With PBEsol, we obtain for orthorhombic AuCuS (Cmcm, no. 63) a compression modulus of 69 GPa.
Calculations on Zr2GeSnO8 (I-4) with PBEsol yield a lowest zone-center optical phonon frequency (negative if imaginary) of 52.15 cm^-1, a relative permittivity ε$_r$ (electronic contribution, averaged over directions) of 5.132, a zero-frequency electronic refractive index (directional average) of 2.265 and an optical birefringence (extraordinary minus ordinary) of -0.076.
Calculations on tetragonal ScAl$_4$P$_5$ (I$\bar{4}$, no. 82) (using the ScAl$_4$As$_5$ cell parameters) with HSE06 yield an average distance from each atom to its closest neighbor of 2.476 angstrom and an average distance from the P site to its 4 nearest neighbors of 2.501 angstrom.
Calculations on Mo4ZnGeC2 (P-6m2) with PBEsol yield a ρ(300 K) of 31.1 μΩ cm.
With LDA, we obtain for hexagonal Zr$_6$Zn$_2$P (P$\bar{6}$2m, no. 189) a mean density of states in a window of roughly ±0.2 eV centred on E$_F$ of 1.294 states/eV per atom.
With r²SCAN, we obtain for tetragonal WRu$_2$Si (P4/mmm, no. 123) a cell length a of 2.854 angstrom, a unit-cell parameter c of 6.608 angstrom, a crystallographic density D$_x$ of 12.77 g/cm³ and an average distance from each atom to its closest neighbor of 2.546 angstrom.
With MACE-MPA-0 (machine-learned potential), we obtain for tetragonal AgGaCl$_4$ (I$\bar{4}$, no. 82) an average volume per atom of 33.1 Å³/atom.
Calculations on L1₁-ordered PtCu with r²SCAN yield a calculated band gap of 0.00 eV.
Calculations on NaTlS (P3m1) with r²SCAN (remark: doubtful) yield an electron effective mass m* of 0.25 m0.
Calculations on Sr2OsRuFe2Si4 (C222) with HSE06 (remark: not the ground state) yield an E$_f$ of -0.43 eV per atom.
Calculations on hexagonal YAgAs (P6$_3$/mmc, no. 194) with r2SCAN+rVV10 yield an average volume per atom of 20.8 Å³/atom.
Calculations on tetragonal RuRh$_2$Pt (I$\bar{4}$m2, no. 119) with SevenNet-l3i5 (machine-learned potential) (remark: without LO-TO splitting) yield a top zone-centre optical mode of 198 cm^-1.
Calculations on HfZr3Ti2N6 (P-3m1) with N12 yield an E$_f$ of -1.64 eV per atom.
Calculations on tetragonal Zr$_5$Ni$_3$ (P4/mmm, no. 123) with HSE06 yield an E$_f$ of -0.25 eV per atom.
Calculations on tetragonal ZnSnAs$_2$ (P$\bar{4}$m2, no. 115) (using the ZnSnP$_2$ cell parameters) with r²SCAN yield a lowest zone-center optical phonon frequency (negative if imaginary) of 45.68 cm^-1.
Calculations on trigonal AuCuCoSn (P3m1, no. 156) with PET-OMat-S (machine-learned potential) yield an E$_f$ of 0.15 eV per atom.